DFT results

1. SrSiN2 in P21/c, N on Si's site: r2SCAN with HSE06 band edges unpaired electrons (charge +1) 0.00, unpaired electrons (charge 0) 1, unpaired electrons (charge -1) 0.00
2. Y7ScO12 in C2/c, (110) surface, ending in YO2 over Sc2O2, from the bulk band edges: HSE06 ionization potential 6.3 eV
3. Hg2ZnS3 in Cmc21, (110) surface, ending in HgZnS over S and, on the other side, ending in HgS over HgS: r2SCAN mean surface energy 0.28 J/m², mean tensile surface stress averaged over directions 0.1 N/m
4. SnSiS3 in P2_1/c, (110) slab, outermost layer Sn, subsurface 3 S, from the bulk band edges: HSE06 electron affinity 3.5 eV